r2SCAN+rVV10 predicts that LiYZnTe3 (lithium yttrium zinc telluride) (space group No. 36) has an energy of formation of -1.13 eV/atom.
GGA-PBEsol gives Li2V8Au3H7 (lithium vanadium gold hydride) (space group No. 107) an energy of formation of -0.26 eV/atom.
r²SCAN gives the Ra-Pt compound Ra2Pt (space group No. 186) an energy of formation of -0.64 eV/atom.
r²SCAN gives Tc2Pd4N (technetium palladium nitride) (space group No. 166) an energy of formation of 0.05 eV/atom.
r2SCAN+rVV10 predicts that RbSrAs (space group P63/mmc) has an energy of formation of -0.94 eV/atom.
r²SCAN gives LiCa2IrN2 (lithium calcium iridium nitride) (space group No. 47) an energy of formation of -0.76 eV/atom.
r²SCAN gives MgZn5O6 (magnesium zinc oxide) (space group No. 157) an energy of formation of -1.84 eV/atom.
r²SCAN gives KNaTiO3 (potassium sodium titanium oxide) (space group No. 15) an energy of formation of -2.68 eV/atom.